## corundum (Al2O3), yttrium incorporated on the aluminum sublattice neighboring magnesium incorporated on the aluminum sublattice, charge +1, spin 1, about C1 symmetry, nucleus: Al with 6 O at 1.80 to 2.13 Å, 2.13 Å from the atom with the most spin
HSE results
remark: the isotropic part lacks core polarization
principal ²⁷Al hyperfine value (smallest in size): -12.0 MHz
principal ²⁷Al hyperfine value (middle in size): -12.2 MHz
principal ²⁷Al hyperfine value (largest in size): -12.8 MHz

## wurtzite AlN, germanium incorporated on the aluminum sublattice neighboring carbon incorporated on the nitrogen sublattice, charge -1, spin 1/2, about Cs symmetry, nucleus: Al with 4 N at 1.87 to 1.91 Å, 2.95 Å from the atom with the most spin, mean of 2 alike
HSE results
remark: this charge is never the stable one; the isotropic part lacks core polarization
principal ²⁷Al hyperfine value (smallest in size): -6.82 MHz
principal ²⁷Al hyperfine value (middle in size): -11.5 MHz
principal ²⁷Al hyperfine value (largest in size): -11.7 MHz